Simulation summary

## BiC2Hf4Sn (space group P-6m2, No. 187), neutral Bi-on-Sn antisite, 32-atom cell
PBEsol results
density of states within about 0.4 eV of the Fermi level: 0.405 states/eV per atom

## Ti4CoSn (space group P4/mcc)
HSE06 results
density of states within about 0.4 eV of the Fermi level: 0.833 states/eV per atom

## InLaZn (space group P31m, No. 157), Ga-for-Zn substitution (next to 3 In and 6 La), 1 in 9
HSE06 results
density of states within about 0.4 eV of the Fermi level: 0.516 states/eV per atom

## Hf2S5SnTe (space group P3m1, No. 156)
r²SCAN results
density of states within about 0.4 eV of the Fermi level: 0.124 states/eV per atom

## Bi2HgSn (space group Fm-3m, No. 225), Ga-for-Sn substitution, 1 in 8
r²SCAN results
density of states within about 0.4 eV of the Fermi level: 0.594 states/eV per atom

## IrNb3 (space group Pm-3n, No. 223)
HSE12 results
density of states within about 0.4 eV of the Fermi level: 0.430 states/eV per atom

## Co2Si2Zr (space group I4/mmm, No. 139)
r²SCAN+SOC results
density of states within about 0.4 eV of the Fermi level: 0.491 states/eV per atom

## Ba3O9ScTi2 (space group P-3m1, No. 164)
r²SCAN+D3(BJ)-ATM results
density of states within about 0.4 eV of the Fermi level: 0.444 states/eV per atom
spin polarisation near the Fermi level: -44.09 %
largest spin moment on one atom: 0.193 μB

## TiCu5 (space group F-43m), neutral Ti vacancy, 24-atom cell
r²SCAN results
remark: doubtful: the average over energy may be far from the value at the Fermi level itself, and can even change the other way
density of states within about 0.4 eV of the Fermi level: 0.558 states/eV per atom

## CdMn2Ti (space group P4/mmm, No. 123)
r²SCAN-L results
remark: doubtful
density of states within about 0.4 eV of the Fermi level: 0.740 states/eV per atom
spin polarisation near the Fermi level: -74.17 %
largest spin moment on one atom: 2.758 μB

## MnPSr (space group P4/nmm, No. 129), neutral vacancy on the Sr sublattice, 24-atom cell
SCAN+rVV10 results
density of states within about 0.4 eV of the Fermi level: 0.519 states/eV per atom
spin polarisation near the Fermi level: -27.23 %
net spin moment of the cell: 15.03 μB
largest spin moment on one atom: 2.064 μB

## NO3Zr8 (space group C2/m, No. 12), neutral vacancy on the Zr sublattice (site 1 of 3), 36-atom cell
r²SCAN results
density of states within about 0.4 eV of the Fermi level: 0.498 states/eV per atom

## Cu5Sc (space group P6/mmm, No. 191), Pd-for-Cu substitution (6-fold site), 6.67% Pd
HSEsol results
density of states within about 0.4 eV of the Fermi level: 0.389 states/eV per atom

## NiAs-type aluminium phosphide, In-for-Al substitution, 1 in 18
r²SCAN results
density of states within about 0.4 eV of the Fermi level: 0.172 states/eV per atom

## FeIr2 (space group P21/m), neutral H interstitial, 24-atom cell
HSE06 results
density of states within about 0.4 eV of the Fermi level: 0.564 states/eV per atom
spin polarisation near the Fermi level: -0.21 %
net spin moment of the cell: 0.140 μB
largest spin moment on one atom: 3.456 μB

## Pd4Ti4Zn (space group I4/mmm, No. 139)
r²SCAN results
density of states within about 0.4 eV of the Fermi level: 0.879 states/eV per atom

## Ag5La (space group F-43m, No. 216), neutral vacancy on the Ag sublattice (6-fold site), 24-atom cell
WC results
density of states within about 0.4 eV of the Fermi level: 0.495 states/eV per atom

## SnGe (space group R-3m), Si substituting for Sn (next to 4 Ge), 1 in 16
rev-vdW-DF2 results
density of states within about 0.4 eV of the Fermi level: 0.144 states/eV per atom

## TiNi5 (space group F-43m)
HSE06 results
density of states within about 0.4 eV of the Fermi level: 0.571 states/eV per atom
shear modulus (Hill average): 97.88 GPa
Young's modulus (Hill average): 253.9 GPa
elastic constant C11: 328.6 GPa
elastic constant C12: 148.6 GPa
elastic constant C44: 103.5 GPa

## Zr4TaNb3N8 (space group Amm2), neutral O interstitial, 32-atom cell
r²SCAN results
density of states within about 0.4 eV of the Fermi level: 0.337 states/eV per atom

## AsCTi3 (space group Cmcm, No. 63)
PBEsol results
density of states within about 0.4 eV of the Fermi level: 0.491 states/eV per atom

## Al4CoNi2Ti (space group P4/mmm, No. 123), Hf-for-Ti substitution, 1 in 4
PBEsol results
density of states within about 0.4 eV of the Fermi level: 0.568 states/eV per atom

## rock-salt indium(III) phosphide (space group Fm-3m, No. 225)
TPSS results
density of states within about 0.4 eV of the Fermi level: 0.446 states/eV per atom

## Cu7NiZn4 (space group P-1, No. 2), neutral vacancy on the Cu sublattice (next to 6 Cu and 6 Zn), 24-atom cell
HSE12s results
density of states within about 0.4 eV of the Fermi level: 0.240 states/eV per atom